Calculated properties

| Compound | System | Theory | Remark | Activation barrier relative to an intermediate [eV] | Relative energy of the transition state (zero = separated reactants) [eV] | Reverse barrier relative to an intermediate state [eV] |
|---|---|---|---|---|---|---|
| α-cristobalite SiO2(101) with 4.9 single silanols per nm² | reaction O-SiH3* + H2O2 → O-SiH2(OH)* + H2O (oxidant's insertion; following O-H* + SiH3(NiPr2) → O-SiH3* + HNiPr2; the grafted Si is bonded to one O of the surface), 1.63 nm² cell | rev-vdW-DF2//r2SCAN+rVV10 | not checked against measurements | 1.43 | -0.10 | 5.15 |